Computed values

a 2-atom Sn cluster on Si(111), with one H on each top Si atom, lowest form found, unreacted with the surface by rev-vdW-DF2 (remark: the same calculation in r2SCAN+rVV10 missed its lab check; rests on an intact structure that is metastable against reacting with the surface) → island binding energy per atom with respect to well-separated adatoms (> 0 if bound) 0.89 eV, detachment energy of one atom to an isolated adatom 1.77 eV
W_4 on O-terminated TiN(111), O filling every site of the next N layer, most stable configuration found, no reaction with the surface by DFT-PBEsol (remark: the same calculation in r2SCAN+rVV10 missed its lab check; an idealized termination) → island binding energy per atom with respect to well-separated adatoms (> 0 if bound) 0.72 eV, E_f/atom, referenced to the bulk metal 3.38 eV, mean adsorption energy per atom relative to free atoms (positive = exothermic) 5.76 eV
a 2-atom Mo cluster on α-cristobalite SiO2(101) with 4.9 Si-CH3 per nm², lowest form found, unreacted with the surface by rev-vdW-DF2 (remark: the same calculation in r2SCAN+rVV10 missed its lab check; rests on an intact structure that is metastable against reacting with the surface) → island binding energy per atom with respect to well-separated adatoms (> 0 if bound) 2.18 eV, detachment energy of one atom to an isolated adatom 4.37 eV, E_f/atom, referenced to the bulk metal 4.35 eV, mean adsorption energy per atom relative to free atoms (positive = exothermic) 2.41 eV
a 2-atom Ta cluster on Ru(0001), with a quarter layer of O in hcp hollows (2×2), lowest form found, including any reaction with the surface by r²SCAN+rVV10 (remark: this method missed its lab check; it reacts with the surface, and a lower structure may well be missing; the slab's magnetism may be an artefact) → island binding energy per atom with respect to well-separated adatoms (> 0 if bound) 1.17 eV, E_f/atom, referenced to the bulk metal -1.54 eV, mean adsorption energy per atom relative to free atoms (positive = exothermic) 9.85 eV
niobium cluster (n = 5) on a monolayer MoS2 support, most stable configuration found, no reaction with the surface by r²SCAN+rVV10 (remark: this method missed its lab check; rests on an intact structure that is metastable against reacting with the surface) → island binding energy per atom with respect to well-separated adatoms (> 0 if bound) 1.82 eV, detachment energy of one atom to an isolated adatom 2.34 eV, E_f/atom, referenced to the bulk metal 2.30 eV, mean adsorption energy per atom relative to free atoms (positive = exothermic) 4.46 eV, fragmentation energy, N → 3 + 2 atoms, both fragments adsorbed 2.79 eV
Ru_3 cluster on the bare (0001) surface of θ-TaN with Ta as the outermost layer, most stable configuration found, no reaction with the surface by RPBE (remark: the same calculation in r2SCAN+rVV10 missed its lab check) → island binding energy per atom with respect to well-separated adatoms (> 0 if bound) -0.31 eV, detachment energy of one atom to an isolated adatom -0.46 eV, E_f/atom, referenced to the bulk metal -0.24 eV, mean adsorption energy per atom relative to free atoms (positive = exothermic) 6.22 eV
indium cluster (n = 3) on a monolayer WSe2 support, most stable configuration found, no reaction with the surface by r²SCAN+rVV10 (remark: this method missed its lab check) → island binding energy per atom with respect to well-separated adatoms (> 0 if bound) 0.51 eV, detachment energy of one atom to an isolated adatom 0.93 eV, mean adsorption energy per atom relative to free atoms (positive = exothermic) 1.42 eV
Al_6 cluster on α-Al2O3(0001) hydroxylated with 15.3 bridging OH per nm², most stable configuration found, no reaction with the surface by rev-vdW-DF2 (remark: the same calculation in r2SCAN+rVV10 missed its lab check; rests on an intact structure that is metastable against reacting with the surface) → island binding energy per atom with respect to well-separated adatoms (> 0 if bound) 1.14 eV, E_f/atom, referenced to the bulk metal 0.97 eV, mean adsorption energy per atom relative to free atoms (positive = exothermic) 2.37 eV, fragmentation energy, N → 4 + 2 atoms, both fragments adsorbed 3.03 eV, fragmentation energy, N → 3 + 3 atoms, both fragments adsorbed 2.41 eV
Ni_2 cluster on the clean m-HfO2(-111) surface, most stable configuration found, no reaction with the surface by r²SCAN+rVV10 (remark: this method missed its lab check; rests on an intact structure that is metastable against reacting with the surface) → island binding energy per atom with respect to well-separated adatoms (> 0 if bound) 0.74 eV, detachment energy of one atom to an isolated adatom 1.47 eV
In_3 on clean AlN(10-10), most stable configuration found, no reaction with the surface by rev-vdW-DF2 (remark: the same calculation in r2SCAN+rVV10 missed its lab check; a cluster changed between flat and heaped in this method) → island binding energy per atom with respect to well-separated adatoms (> 0 if bound) 0.28 eV, detachment energy of one atom to an isolated adatom 0.61 eV, mean adsorption energy per atom relative to free atoms (positive = exothermic) 2.27 eV